Compound  Space group  System  Method  Remark  Semilocal EA [eV]  Ionisation potential from a semi-local functional [eV]
Ca4TiSn3Si4O20  P-1  (211) surface  r²SCAN+rVV10  -  3.65  7.45
defect chalcopyrite HgIn2Se4 (100)  -  -  r²SCAN+rVV10  about 0.3 eV less on a face of like energy  5.38  6.38
Ca5Ge3O11 (01-1)  P-1  -  r2SCAN  -  1.74  5.86
Ga2AlN3 (010)  Imm2  -  r²SCAN+rVV10  -  3.31  6.27
Ca3VN3 (010)  Cmcm  -  r2SCAN  -  1.27  2.33
ordered MoSe0.5S1.5 (0001)  P3m1  -  r²SCAN+rVV10  edges about 0.4 eV higher on a face of like energy  4.63  5.34
Li2CdSiSe4 (100)  I-4  -  r²SCAN+rVV10  about 1.0 eV more on a face of like energy; a learned potential puts a cut that couldn't be used 0.10 J/m² lower  3.01  5.95
Sr(SCN)2 (100)  C2/c  -  r2SCAN  -  2.56  6.81
Cd2P2O7  P-1  (001) surface  r²SCAN+rVV10  -  4.46  8.05
Mg3HgTe4  P-43m  (110) surface  r²SCAN+rVV10  -  4.32  5.88
YVO4  I41/amd  (100) surface  r2SCAN  -  4.60  7.94
Pb2HgO2F2 (001)  C2/m  -  r²SCAN+rVV10  -  2.80  5.72